Simulation summary

formula; space group; system; theory; remark; result; experimental value
BaMnF4; Cmc21; Fe substituting for Mn, 1 in 4; DFT-HSE06; not the ground state; "a-axis length 4.236 Å; length of lattice vector b 15.23 Å; cell length c 5.976 Å; average of the 6 shortest interatomic distances from the doping site 2.090 Å; relative variation of the volume per atom -1.003 %"; -
V2MoIr; Fm-3m; Zr substituting for V, 1 in 16; DFT-r2SCAN; -; "a-axis length 6.094 Å; average of the 8 shortest interatomic distances from the doping site 2.707 Å; relative variation of the volume per atom 1.788 %"; -
In4GaAlAs6; C222; -; DFT-r2SCAN; -; "a-axis length 5.954 Å; length of lattice vector b 17.92 Å; cell length c 5.954 Å"; -
NbMo4SSe9; Cm; -; r²SCAN+D3(BJ); -; "a-axis length 5.776 Å; length of lattice vector b 16.64 Å; cell length c 6.610 Å; crystal density 6.656 g/cm³; average nearest-neighbor distance ⟨dNN⟩ 2.496 Å; angle between the a and c axes of the conventional cell 106.7 degrees"; -
Cd7Se3Te4; P1; -; DFT-r2SCAN; -; "a-axis length 4.520 Å; length of lattice vector b 7.808 Å; cell length c 13.47 Å"; -
intermetallic MgZr5In6; P-1; Sc_Zr defect (next to 8 In, 1 Mg and 3 Zr), substitution level 1/10; DFT-r2SCAN; -; "a-axis length 5.454 Å; length of lattice vector b 6.278 Å; cell length c 8.279 Å; average of the 12 shortest interatomic distances from the doping site 3.139 Å; relative variation of the volume per atom 0.086 %"; -
Ga7As4Sb3; P1; -; DFT-r2SCAN; -; "a-axis length 4.154 Å; length of lattice vector b 5.853 Å; cell length c 14.96 Å"; -
Cd2HgO3; R-3m; -; DFT-r2SCAN; -; "a-axis length 3.420 Å; cell length c 26.83 Å; crystal density 8.680 g/cm³; average nearest-neighbor distance ⟨dNN⟩ 2.149 Å; closest atom–atom distance 1.976 Å"; -
ordered GeSe0.25Te0.75; Pm; -; DFT-PBEsol; -; "a-axis length 4.188 Å; length of lattice vector b 4.109 Å; cell length c 11.72 Å; crystal density 6.197 g/cm³; average nearest-neighbor distance ⟨dNN⟩ 2.739 Å; Te–neighbour distance averaged over the 6 closest atoms 2.949 Å"; -
SrCaHf2O6 (strontium calcium hafnium oxide); Imm2; Nb_Hf defect, substitution level 1/6; DFT-r2SCAN; -; "a-axis length 5.757 Å; length of lattice vector b 7.994 Å; cell length c 5.736 Å; average of the 6 shortest interatomic distances from the doping site 2.059 Å; relative variation of the volume per atom -0.538 %"; -
δ-Pd2Al3; P-3m1; Ca substituting for Pd, 1 in 18; DFT-r2SCAN; -; "a-axis length 4.263 Å; cell length c 5.193 Å; average of the 11 shortest interatomic distances from the doping site 2.996 Å; relative variation of the volume per atom 2.801 %"; -
FeSi-type RuSi; P213; Cl substituting for Ru, 1 in 16; DFT-r2SCAN; -; "a-axis length 4.724 Å; average of the 13 shortest interatomic distances from the doping site 2.814 Å; relative variation of the volume per atom 0.935 %"; -
SiO2; Ibam; Ag_Si defect (site 1 of 2), substitution level 1/18; DFT-r2SCAN; -; "a-axis length 4.968 Å; length of lattice vector b 11.05 Å; cell length c 8.608 Å; average of the 4 shortest interatomic distances from the doping site 1.979 Å; relative variation of the volume per atom 1.337 %"; -
Mn2CoAl; F-43m; Au substituting for Co, 12.5% Au; DFT-r2SCAN; -; "a-axis length 5.971 Å; average of the 8 shortest interatomic distances from the doping site 2.677 Å; relative variation of the volume per atom 3.293 %"; -
intermetallic TiTaNbRu3; P4mm; -; DFT-r2SCAN; -; "a-axis length 3.067 Å; cell length c 9.792 Å"; -
intermetallic CuInGa3; P21/m; -; DFT-r2SCAN; -; "a-axis length 6.323 Å; length of lattice vector b 3.957 Å; cell length c 7.624 Å; crystal density 7.232 g/cm³; average nearest-neighbor distance ⟨dNN⟩ 2.567 Å; angle between the a and c axes of the conventional cell 111.1 degrees"; -
intermetallic Sc5Pt4Zn; P4/mmm; -; DFT-r2SCAN; -; "a-axis length 3.359 Å; cell length c 15.79 Å; crystal density 9.981 g/cm³; average nearest-neighbor distance ⟨dNN⟩ 2.844 Å; closest atom–atom distance 2.835 Å"; -
intermetallic Y8IrZn2; C2/m; -; DFT-r2SCAN; -; "a-axis length 17.67 Å; length of lattice vector b 5.113 Å; cell length c 6.719 Å; crystal density 5.857 g/cm³; average nearest-neighbor distance ⟨dNN⟩ 2.879 Å; angle between the a and c axes of the conventional cell 105.0 degrees"; -
intermetallic Ni3Sn; P63/mmc; Lu_Sn defect, substitution level 1/6; DFT-r2SCAN; -; "a-axis length 5.274 Å; cell length c 4.209 Å; average of the 12 shortest interatomic distances from the doping site 2.682 Å; relative variation of the volume per atom 1.130 %"; -
intermetallic Pt2Al; Pnma; -; DFT-r2SCAN; -; "a-axis length 5.418 Å; length of lattice vector b 4.070 Å; cell length c 7.941 Å; crystal density 15.82 g/cm³; average nearest-neighbor distance ⟨dNN⟩ 2.549 Å; Pt–neighbour distance averaged over the 13 closest atoms 2.804 Å"; -
intermetallic LuFe4Al8; I4/mmm; -; DFT-r2SCAN; -; "a-axis length 8.658 Å; cell length c 4.979 Å"; a = 8.687, c = 4.982 Å (CeMn4Al8 type)
Ga4TeSeS2; -; Sb_Se defect in a sheet, substitution level 1/4; DFT-r2SCAN; -; "a-axis length 3.809 Å; length of lattice vector b 6.552 Å; separation of the outermost nuclei along the surface normal 5.100 Å; average of the 3 shortest interatomic distances from the doping site 2.596 Å; ΔA_atom/A_atom 2.049 %"; -
intermetallic NbNiSn; P63/mmc; Zn_Sn defect, substitution level 1/12; DFT-r2SCAN; -; "a-axis length 4.380 Å; cell length c 5.823 Å; average of the 3 shortest interatomic distances from the doping site 2.468 Å; relative variation of the volume per atom -1.045 %"; -
AgCuHgSnS4; I-4; Zn_Cu defect, substitution level 1/8; DFT-r2SCAN; -; "a-axis length 5.768 Å; cell length c 11.11 Å; average of the 4 shortest interatomic distances from the doping site 2.346 Å; relative variation of the volume per atom 0.738 %"; -